Simulation summary

* WFeAl2Si2 in F222: r²SCAN ρ 7.36 g/cc, cohesive energy of the solid 5.02 eV atom⁻¹
* Zr4Mn3Fe3Ni2 in C2/m: r²SCAN average energy of a set of vacancies 2.58 eV
* RbBa7Sc4Nb4O24 (310) surface in P-43m: GGA-PBEsol E_surf 1.2 J m-2
* pyrite-type RuTe2: r²SCAN+rVV10 bulk modulus 126 GPa